Calculations on the attack of HF(aq) that breaks the Si–N bond of Si(NHSiH₃)₂F-NHSiH₃ (a cluster representing silicon nitride) (3 further explicit waters, etchant at 1 mol/L, associative path) with LC-ωPBE-D3(BJ)/SMD//B3LYP-D4 (remark: this method missed its lab check) yield a relative Gibbs energy of the pre-reactive complex (25 °C, separated reactants as zero) of 32.8 kJ/mol, a Gibbs free energy of the first transition state (Si-F bond formation and 2 H transfers) relative to the separated reactants at 25 °C of 52.4 kJ/mol, a relative free energy ΔG of the adduct IM1 at 25 °C (separated reactants taken as zero) of 35.8 kJ/mol, a Gibbs free energy of the second intermediate (adduct) relative to the separated reactants at 25 °C of -5.1 kJ/mol, a free energy of the third transition state (Si-N bond breaking) with respect to the isolated reactants at 25 °C of 12.7 kJ/mol and a ΔG(separated reactants → product complex) at 25 °C of -17.6 kJ/mol.
Calculations on the Gd_Hf defect at the head-to-tail 90° (011) domain wall in Pca21 HfO₂ (a twin that exchanges b and c, by the operation (a,c,b), charge -1, defect at (0.5, 0.5, 0) of the non-polar parent's cell, one defect per 74 Å² of wall, wall moving with oxygen staying in its cation tetrahedron) with HSE06 on r²SCAN+rVV10 geometries (remark: not checked against measurements) yield a barrier to domain-wall motion in the defect-free reference, same wall area of 0.060 eV.
Calculations on an O atom (neighbours Ga at 1.85 Å (which has 3 O), Zn at 1.95 Å (4 O), Zn at 1.95 Å (3 O); 2.36 Å from the defect) at an O vacancy holding one H (charge 0; as H on metal; the missing O was bonded to 1 Ga and 3 Zn; nearest metals Ga at 1.7 Å, Zn at 2.0 Å, Zn at 2.0 Å, Zn at 2.2 Å and Zn at 3.1 Å) in amorphous Ga-Zn oxide (Ga:Zn = 1:5) with HSE06 on r²SCAN geometries (remark: not checked against measurements; a learned potential made the glass; this form is never the stable one in HSE06) yield a ¹⁷O a_iso of -33.4 MHz, a principal value of A(¹⁷O) with the smallest magnitude of -24.3 MHz, a ¹⁷O hyperfine tensor eigenvalue of second-largest magnitude of -24.5 MHz and a principal ¹⁷O HFCC (largest in magnitude) of -51.3 MHz.
Calculations on ion-pair production in the gas phase (e + TeOBr₂ → TeOBr⁺ + Br⁻ + e) with r²SCAN-D4//ωB97X-D3(BJ) (remark: not checked against measurements) yield a thermochemical onset at 0 K of 7.83 eV.
Calculations on an H atom (neighbours In at 1.80 Å (which has 4 O); nearest O at 2.76 and 2.79 Å) at interstitial H (charge -1; as H on metal; nearest metals In at 1.8 Å, Ga at 3.0 Å, Ga at 3.0 Å, In at 3.0 Å and Zn at 3.1 Å) in amorphous InGaZnO4 of low density (4.75 g/cm³) with LAK on r²SCAN geometries (remark: such values missed their lab check, which had only other elements; a learned potential made the glass; usually not the lowest form at this charge) yield a nuclear quadrupole coupling constant C_Q of ²H of 0.049 MHz and a quadrupolar asymmetry parameter η_Q of 0.10.
Calculations on cyclo[CH(Si)CHCHCHCH] adsorbed on Si-terminated tetragonal WSi2(112) with rev-vdW-DF2 (remark: some starts fell apart, so it may be short-lived) yield a shortest adsorbate-surface Si-Si bond length of 2.31 Å, a d_min(Si–W), adsorbate Si to surface W of 2.50 Å, a d_min(C–Si), adsorbate C to surface Si of 1.93 Å, an intra-adsorbate Si–C bond length of 1.98 Å and a longest C-C bond length in the adsorbate of 1.56 Å.
Calculations on interstitial H in amorphous In-W oxide (In:W = 14:1) (156-atom sample no. 1) with HSE06 (relaxed in HSE06) (remark: a learned potential made the glass; the activation energy is too high, to judge by measurements) yield an activation energy for long-range migration out of the deepest trap site, charge +1 of 1.47 eV.
Calculations on an ordered monolayer of the phosphonic acid C12H11O3P (R-PO(OH)2 → RPO3H* + ½ H2, R = biphenyl-4-yl) on unmodified copper (111) (3.64 molecules per nm², 1 per cell) with optB88-vdW on rev-vdW-DF2 geometries (remark: not checked against measurements) yield an energy change per molecule on reaction of the gas with the uncoated surface (negative if energy is released) of -2.33 eV.
Calculations on Ge (Fd-3m) with Te on 3.12% of the Ge sites (1.4×10²¹ cm⁻³) (periodic array of neutral dopants, at the undoped r2SCAN lattice, no spin-orbit coupling, conduction band edge taken at L) with TASK on r²SCAN geometries (remark: not checked against measurements; the band is ill-defined at some k-points) yield a Fermi-surface spectral weight of the unfolded band of 63 %, a Te-derived fraction of the band at the Fermi level E_F of 12 % and a pre-doping band weight on the replaced atom at E_F of 3.1 %.
Calculations on one H2O molecule in glassy La₂O₃ (at one cell's lowest site, centred 2.51 Å from the nearest atom of the undisturbed glass, closest contact H to O 1.54 Å, at rest) with r²SCAN+rVV10 (remark: a learned potential made the glass; for the intact gas, which may also react with the glass) yield a QTAIM charge of the molecule of -0.12 e, a largest bond distance within the molecule of 1.035 Å, a displacement of the most displaced atom of the amorphous host of 0.31 Å and a strain energy stored in the glass of 0.38 eV.
Calculations on the Σ9 (221)[1-10] symmetric tilt grain boundary in bcc W with PBEsol + Landauer transport (remark: the same calculation in r2SCAN missed its lab check; may not be converged) yield an AR of 1.69 fΩ m², an average electron reflection coefficient of 60.8 % and a ballistic Landauer conductance per unit area of 0.3600 ×10¹⁵ S/m².
Calculations on a substitutional nitrogen impurity (N_O) in an amorphous oxide of Ga and Zn in the atomic ratio 1:2 (at an O site originally bonded to Ga at 1.83 Å, Ga at 1.85 Å, Zn at 1.99 Å, Fermi level at the conduction band minimum, against ½N2 and ½O2) with DD-PBE0 (remark: a learned potential made the glass; not checked against measurements, and a related check on crystals missed; one site in one model) yield a formation energy in charge state +1 of 6.90 eV and a formation energy in charge state -1 of 2.77 eV.